Simulation summary

With DFT (r2SCAN), we obtain for an In atom (bonded to 5 O at 2.06 to 2.41 Å) in amorphous 4:2:3 indium-gallium-zinc oxide (defect-free, quenched sample 6) (remark: such values missed their lab check, which had only other elements; a learned potential made the glass) a ¹¹⁵In C_Q of 157 MHz and an asymmetry parameter η of the electric field gradient tensor of 0.64. With transition-state theory on rev-vdW-DF2//r2SCAN+rVV10, we obtain for the reaction [C2H3O2]* + MoCp2H2 → H* + [C2H3O2]MoH(C5H5)2* (MoCp2H2 = bis(cyclopentadienyl)dihydridomolybdenum) at a full inhibitor layer of acetic acid (bound by AcOH → C2H3O2* + ½ H2; 7.4 per nm²), less one molecule per cell, on clean (110) facet of W (1.48 nm² cell, gas at 10 Pa) (remark: not checked against measurements; from a constrained structure, not a true saddle; with estimated vibrations) a log10 of the surface reaction rate constant relative to the adsorbed state, k in s⁻¹, T = 250 °C of -62.4.